Simulation summary

PtLa2Te in R-3m was studied in r2SCAN, where its mean density of states in a window of roughly ±0.2 eV centred on EF equals 0.566 states/eV per atom and its ⟨vF⟩ equals 2.939 10⁵ m/s. Within r²SCAN+rVV10, Al2Ta3 in P4/mbm is found to have a mean density of states in a window of roughly ±0.2 eV centred on EF of 0.278 states/eV per atom.